First-principles data

Q: What does HSE06 hybrid DFT give for Si3F10 [P-1]?
A: The enthalpy of formation is -3.13 eV/atom.

Q: What does r2SCAN meta-GGA give for hexagonal KMn3 [P6_3/mmc, hexagonal]?
A: The enthalpy of formation is 0.58 eV/atom.

Q: What does r2SCAN meta-GGA give for rhombohedral KNbS2 [R3m, rhombohedral]?
A: The enthalpy of formation is -1.40 eV/atom.

Task: estimate the r2SCAN meta-GGA result for cubic La4Ge3 [I-43d, cubic].
Answer: enthalpy of formation -0.98 eV/atom